r²SCAN+rVV10 run on YNi₃B₂ [P6/mmm, No. 191] finished: DOS near EF (about ±0.2 eV) = 0.573 states/eV per atom
r²SCAN-L run on BaAu [Pnma, No. 62], uniaxial [010] strain of +1.5%, laterally clamped finished: DOS near EF (about ±0.2 eV) = 0.655 states/eV per atom
HSE03 run on Sr2LiAgIn4Sn2 [Amm2] finished: DOS near EF (about ±0.2 eV) = 0.166 states/eV per atom
HSE06 hybrid DFT run on La₃ZnO [Pm-3m, No. 221] finished: DOS near EF (about ±0.2 eV) = 0.470 states/eV per atom
HSE06 hybrid DFT run on CuAsSe₄ [C2/m, No. 12] finished: DOS near EF (about ±0.2 eV) = 0.414 states/eV per atom
DFT (PBEsol) run on Hf2Ge [I4/mcm], +0.5% uniaxial strain along [001] (remark: doubtful) finished: DOS near EF (about ±0.2 eV) = 0.406 states/eV per atom
LDA+SOC run on L12 TiCo₃, under biaxial strain of +3% in the (110) plane, other dimensions fixed finished: DOS near EF (about ±0.2 eV) = 1.519 states/eV per atom, largest local magnetic moment (spin contribution) = 0.943 μ_B, largest single-atom μ_orb (magnitude) = 0.056 μ_B
WC run on ScHfNi₄Al₂ [P-6m2, No. 187] finished: DOS near EF (about ±0.2 eV) = 0.726 states/eV per atom